Simulation summary

With WC, we obtain for a substitutional Ta impurity at the Nb site in tetragonal Cs2NaNbOF5 (I4mm, tetragonal) (substituted fraction x = 1/4) an electronic density of states near the Fermi level (within about 0.4 eV) of 0.295 states/eV per atom.
Calculations on a sheet of CoAlCl6 (C2) (1 layer) with DFT-HSE06 (remark: doubtful: it includes the strain energy of another functional's geometry) yield a ΔHf of -1.23 eV per atom.